Simulation summary

formula  space group  method  remark  mixing energy relative to VNi$_3$ and VCu$_3$ in the I4/mmm structure [meV/atom]
VCu2Ni  I-4m2  SevenNet-l3i5 (machine-learned potential)  doubtful: the cell and its end members may not have kept one structure  -13.84